First-principles data

TlBF$_4$ in Pnma | r2SCAN meta-GGA | electrons per atom (filled shells, F 2p): 5.5 | band centre from the valence band top (filled shells, F 2p): -3.17 eV
Ca$_2$CuUS$_5$ in Cmc2$_1$ | r2SCAN meta-GGA | electrons per atom (filled shells, Cu 3d): 9.7 | band centre from the valence band top (filled shells, Cu 3d): -1.80 eV | electrons per atom (filled shells, U 6d): 2.7 | electrons per atom (filled shells, U 5f): 2.8 | band centre from the valence band top (filled shells, U 5f): -1.23 eV | electrons per atom (filled shells, S 3p): 4.8
VSe$_3$ in P2$_1$/m | r2SCAN+rVV10 | electrons per atom (filled shells, V 3d): 3.8 | band centre from the Fermi level (filled shells, V 3d): -2.02 eV | electrons per atom (filled shells, Se 4p): 4.3 | band centre from the Fermi level (filled shells, Se 4p): -3.49 eV
KCoMnCl$_5$ in C2/c | r2SCAN+U+rVV10 | electrons per atom (filled shells, K 3p): 6.0 | band centre from the valence band top (filled shells, K 3p): -11.88 eV | electrons per atom (filled shells, Co 3d): 7.2 | band centre from the valence band top (filled shells, Co 3d): -3.22 eV | electrons per atom (filled shells, Mn 3d): 5.2 | band centre from the valence band top (filled shells, Mn 3d): -2.71 eV
Cd3BeTe4 in I-42m | r2SCAN+rVV10 | electrons per atom (filled shells, Cd 4d): 10 | band centre from the valence band top (filled shells, Cd 4d): -8.36 eV | electrons per atom (filled shells, Te 5s): 1.8 | band centre from the valence band top (filled shells, Te 5s): -10.89 eV | electrons per atom (filled shells, Te 5p): 4.8 | band centre from the valence band top (filled shells, Te 5p): -2.17 eV
V$_{10}$Ge$_6$N in P-31m | r2SCAN meta-GGA | electrons per atom (filled shells, V 3d): 4.0 | band centre from the Fermi level (filled shells, V 3d): -2.04 eV | electrons per atom (filled shells, Ge 4s): 1.4 | band centre from the Fermi level (filled shells, Ge 4s): -9.73 eV | electrons per atom (filled shells, Ge 4p): 3.1 | band centre from the Fermi level (filled shells, Ge 4p): -3.88 eV
TaPd4Pt in C2/m | r2SCAN meta-GGA | electrons per atom (filled shells, Ta 5d): 3.6 | band centre from the Fermi level (filled shells, Ta 5d): -3.44 eV | electrons per atom (filled shells, Pd 4d): 9.2 | band centre from the Fermi level (filled shells, Pd 4d): -3.32 eV | electrons per atom (filled shells, Pt 5d): 9.0 | band centre from the Fermi level (filled shells, Pt 5d): -3.52 eV
SiS2 in P21/c | r2SCAN+rVV10 | electrons per atom (filled shells, Si 3p): 2.2 | electrons per atom (filled shells, S 3p): 4.5 | band centre from the valence band top (filled shells, S 3p): -2.30 eV